First-principles data

We ran DD-PBE0 on HSE06 geometries on a Ni substitutional (Ni_C) in cubic diamond (carbon) (charge -1, spin 3/2, about Td symmetry, nucleus: C with 3 C at 1.50 Å and 1 Ni at 1.77 Å, 1.77 Å from the atom with the most spin, mean of 4 alike) and found that its isotropic ¹³C hyperfine coupling constant is 12.9 MHz, its axial component b of the carbon-13 hyperfine tensor (A∥ = a + 2b) is 10.6 MHz and its site spin magnetisation (Voronoi-cell integration) is 0.250 electrons.
When an Au atom occupying a Si lattice site (Au_Si) in 3C-carborundum (F4̄3m) (3C polytype, charge -2, spin 1/2, about Cs symmetry, nucleus: C with 4 Si at 1.87 to 1.91 Å, 2.92 Å from the atom with the most spin, mean of 2 alike) is calculated with DD-PBE0 on HSE06 geometries, the isotropic ¹³C hyperfine coupling constant is 15.4 MHz, the axial component b of the carbon-13 hyperfine tensor (A∥ = a + 2b) is 2.95 MHz and the site spin magnetisation (Voronoi-cell integration) is 0.028 electrons.
We ran r2SCAN on HSE06 geometries on C on O's site next to Ga on Al's site in α-Al2O3 (R-3c) (charge +3, spin 1/2, about C1 symmetry, nucleus: C with 2 O at 1.40 to 1.42 Å, 1 Ga at 2.12 Å and 1 Al at 2.16 Å, part of the defect and with the most spin) (remark: in a test radical the isotropic part was over 25% off the all-electron value) and found that its isotropic ¹³C hyperfine coupling constant is 152 MHz and its axial component b of the carbon-13 hyperfine tensor (A∥ = a + 2b) is 71.9 MHz.